NbSi6C7 (R3m, no. 160)
functional: r²SCAN+SOC
density of states within about 0.4 eV of the Fermi energy: 0.160 states/eV per atom

ordered CdS0.5Se0.5 (P4/mmm, no. 123), -1.6% uniaxial strain along [001]
functional: r²SCAN+D4
softest optical mode frequency at q = 0 (negative if unstable): 38.08 1/cm

Tl3NbS2Se2 (Fmm2, no. 42), -1.2% biaxial strain in the (001) plane
functional: PBEsol
calculated electronic band gap: 1.45 eV

RhIrAl2 (P4/mmm)
functional: SevenNet-0 (machine-learned potential)
remark: without LO-TO splitting
ω_max(Γ): 390 1/cm